crystal & symmetry & case & method & remark & result \\
\hline
gallium monophosphide & - & O_P–Zn_Ga pair, total magnetic moment 0 μB for q = 0 and 1 μB for q = -1 & HISS & one charge is never the lowest (negative U); one vibration describes it poorly; from an extrapolated curve; such barriers missed their lab check, and real ones can be far lower & classical capture barrier from the configuration-coordinate curves (electron capture at charge 0) 0.01 eV \\
monoclinic hafnium(IV) oxide & - & Co_i, total magnetic moment 1 μB for q = +2 and 2 μB for q = +1 & DD-r2SCAN & a lower electronic state was found; such barriers missed their lab check, and real ones can be far lower & classical capture barrier from the configuration-coordinate curves (electron capture at charge +2) 0.65 eV; Marcus capture barrier (electron capture at charge +2) 0.61 eV \\
β-trisilicon tetranitride & - & N_i, M_tot = 1 μ_B at q = 0, M_tot = 0 μ_B at q = -1, metastable state at q = 0 & HSE06 & such barriers missed their lab check, and real ones can be far lower & classical capture barrier from the configuration-coordinate curves (electron capture at charge 0) 1.39 eV; Marcus capture barrier (electron capture at charge 0) 0.88 eV; Marcus capture barrier (hole capture at charge -1) 0.01 eV \\
diamond cubic Si & Fd-3m & interstitial Ge, net spin 1 μB at charge +1 and 0 μB at charge 0, in a metastable form at charge +1 & DD-r2SCAN & one charge is never the lowest (negative U); one vibration describes it poorly; from an extrapolated curve; such barriers missed their lab check, and real ones can be far lower & classical capture barrier from the configuration-coordinate curves (electron capture at charge +1) 0.46 eV; classical capture barrier from the configuration-coordinate curves (hole capture at charge 0) 0.01 eV \\
zinc-blende SiGe & F-43m & Pt on Si's site, an ordered alloy, net spin 2 μB at charge 0 and 1 μB at charge -1 & HISS & the same atoms are lower as another defect; the spin is unsure; a lower electronic state was found; from an extrapolated curve; such barriers missed their lab check, and real ones can be far lower & classical capture barrier from the configuration-coordinate curves (hole capture at charge -1) 0.65 eV \\
4H-carborundum & - & Rh_i, total magnetic moment 0 μB for q = +3 and 1 μB for q = +2 & DD-r2SCAN & such barriers missed their lab check, and real ones can be far lower & classical capture barrier from the configuration-coordinate curves (hole capture at charge +2) 0.04 eV; Marcus capture barrier (hole capture at charge +2) 0.05 eV \\
gallium mononitride & - & W_i, M_tot = 1 μ_B at q = +3, M_tot = 2 μ_B at q = +2, metastable state at q = +3 & r²SCAN & the carrier changes its orbital on the way; from an extrapolated curve; such barriers missed their lab check, and real ones can be far lower & classical capture barrier from the configuration-coordinate curves (electron capture at charge +3) 0.29 eV; classical capture barrier from the configuration-coordinate curves (hole capture at charge +2) 0.02 eV \\
corundum (aluminum(III) oxide) & - & Pd_Al, total magnetic moment 0 μB for q = +1 and 1 μB for q = 0 & DD-r2SCAN & such barriers missed their lab check, and real ones can be far lower & classical capture barrier from the configuration-coordinate curves (hole capture at charge 0) 1.14 eV; Marcus capture barrier (hole capture at charge 0) 0.83 eV \\
m-zirconium(IV) oxide & - & Mo_Zr, total magnetic moment 0 μB for q = +2 and 1 μB for q = +1 & DD-r2SCAN & the host also self-traps holes; such barriers missed their lab check, and real ones can be far lower & classical capture barrier from the configuration-coordinate curves (hole capture at charge +1) 0.68 eV; Marcus capture barrier (hole capture at charge +1) 0.50 eV \\
quartz (silicon(IV) oxide) & P3221, #154 & Zn_Si, total magnetic moment 1 μB for q = -1 and 0 μB for q = -2 & HISS & the carrier changes its orbital on the way; such barriers missed their lab check, and real ones can be far lower & classical capture barrier from the configuration-coordinate curves (electron capture at charge -1) 1.71 eV; Marcus capture barrier (electron capture at charge -1) 2.32 eV; Marcus capture barrier (hole capture at charge -2) 0.99 eV \\
indium gallium zinc oxide InGaZnO4 & P2/m & Tc-on-Ga substitution, with its cations ordered, net spin 1 μB at charge +3 and 2 μB at charge +2 & r²SCAN & one charge would lose its carrier to a band; such barriers missed their lab check, and real ones can be far lower & classical capture barrier from the configuration-coordinate curves (hole capture at charge +2) 0.33 eV \\
diamond-cubic Ge & Fd-3m & Ir on Ge's site, net spin 1 μB at charge 0 and 0 μB at charge -1 & HSE06 & the spin is unsure; from an extrapolated curve; such barriers missed their lab check, and real ones can be far lower & classical capture barrier from the configuration-coordinate curves (hole capture at charge -1) 0.16 eV \\
beta-gallium sesquioxide & - & V_O–V_O pair, O sites: CN = 3 to Ga, d_avg = 1.91 Å, and CN = 4 to Ga, d_avg = 2.01 Å, M = 1 μB (q = +3), 0 μB (q = +2), metastable at q = +2 & HSE06 & one charge is never the lowest (negative U); the pair isn't bound at some charges; the host also self-traps holes; such barriers missed their lab check, and real ones can be far lower & classical capture barrier from the configuration-coordinate curves (hole capture at charge +2) 0.04 eV; Marcus capture barrier (hole capture at charge +2) 0.02 eV \\
wurtzite ZnO & P63mc & vacancy of Zn, net spin 1 μB at charge -1 and 0 μB at charge -2 & r²SCAN & from an extrapolated curve; such barriers missed their lab check, and real ones can be far lower & classical capture barrier from the configuration-coordinate curves (hole capture at charge -2) 0.12 eV \\
hexagonal lanthanum sesquioxide & - & H_i, M_tot = 1 μ_B at q = 0, M_tot = 0 μ_B at q = -1, metastable state at q = 0 & r²SCAN & one charge is never the lowest (negative U); such barriers missed their lab check, and real ones can be far lower & classical capture barrier from the configuration-coordinate curves (electron capture at charge 0) 0.72 eV \\
aluminium nitride & - & Ru_Al, total magnetic moment 1 μB for q = 0 and 2 μB for q = -1 & DD-r2SCAN & the spin is unsure; such barriers missed their lab check, and real ones can be far lower & classical capture barrier from the configuration-coordinate curves (electron capture at charge 0) 1.36 eV; Marcus capture barrier (electron capture at charge 0) 1.34 eV \\